CaZnHf2N4 (Cmcm), Sc substituting for Ca, 1 in 4 by r²SCAN -> substitution energy -0.13 eV
ZrIr2 (I41/amd), Nb substituting for Zr, 1 in 8 by r²SCAN+SOC (remark: doubtful: it includes the strain energy of another functional's geometry) -> substitution energy 0.51 eV
ordered Sn$_{0.375}$Si$_{0.125}$Ge$_{0.5}$ (Cm, No. 8), neutral vacancy on the germanium sublattice (V$_{Ge}$) (site 1 of 8), 48-atom cell, μ$_i$ = μ$_i$(pure element) by PBEsol (remark: doubtful: a label or description may not fit the structure that was computed) -> formation energy 2.40 eV
Y$_4$PtIn$_3$, slab cut parallel to the (110) plane, ~10 Å thick, indexed on the ordered crystal's axes, outermost Y replaced by Sc by HISS -> theoretical band gap 0.00 eV
Cd3HgSn2Si2P8 (C2) by r²SCAN -> theoretical band gap 0.00 eV
ordered In$_{0.75}$Al$_{0.25}$As$_{0.25}$Sb$_{0.75}$ (P3m1, No. 156), neutral antisite indium on the antimony sublattice (In$_{Sb}$) (site 3 of 3), 32-atom simulation cell by PBEsol -> density of states within about 0.4 eV of the Fermi level 0.170 states/eV per atom
GaBaP2O8 (P-3, trigonal), Ga_i (q = 0), 36-atom cell, from the pure elements by PBEsol -> formation energy -5.95 eV
InAl$_5$N$_3$As$_3$ (Cm, No. 8), selenium-on-arsenic substitution (Se$_{As}$) (site 2 of 3), 1 out of 9 by optB88-vdW (remark: doubtful: it includes the strain energy of another functional's geometry) -> substitution energy -0.59 eV
La3IrIn3Sn2 (P-62m) by PET-OMat-S (machine-learned potential) -> formation energy -0.70 eV per atom
CsCo$_2$S$_2$ (I4/mmm, No. 139), (100) surface, d$_{slab}$ = 7.4 Å by PBEsol -> surface energy 0.56 J/m²
Sc$_3$AsTe$_3$ (P2$_1$/m, No. 11), (010) surface, d$_{slab}$ = 9.9 Å by PBEsol -> ionization potential 5.11 eV
YAgAl$_4$Ge$_2$ (R-3m, No. 166), (11-20) surface, d$_{slab}$ = 4.2 Å by PBEsol -> surface energy 1.07 J/m²
InSeO3F (P21/m, monoclinic), (100) facet, 8.4 Å film by TM -> ionization potential 7.70 eV
In7SnAs5Sb (P1), close pair by HSE06 (remark: doubtful: it includes the strain energy of another functional's geometry) -> interaction energy of the pair (negative for attraction) -0.398 eV
CaCo$_2$As$_2$ (P4/nmm, No. 129), (100) surface, d$_{slab}$ = 6.1 Å by optPBE-vdW -> net magnetic moment 0.00 μB per atom
MgSc5Ir4 (P4/mmm), (110) surface, 6.6 Å film by r²SCAN+D3(BJ) -> theoretical band gap 0.00 eV